DFT results

r2SCAN meta-GGA predicts that C diffusion along the Σ5 (001) twist grain boundary in bcc Mo (remark: this method missed its lab check) has a segregation energy from its most stable site in bulk Mo (negative if bound) of -2.97 eV.